Calculated properties

formula & symmetry & functional & computed band gap [eV] \\
\hline
PbSO4 & Cmcm & HSE & 5.74 \\
AcZn3N3 & P63/m & HSE & 1.49 \\